formula; system; method; remark; electric quadrupole coupling constant C_Q of the O-17 nucleus [MHz]
a-InGaZnO4 cooled at a rate of 3 × 10¹² K/s; O atom (bonded to 1 In, 1 Ga and 2 Zn at 1.88 to 2.57 Å), defect-free, quenched sample 8; HSE06 on r2SCAN geometries; "such values missed their lab check; a learned potential made the glass"; 4.05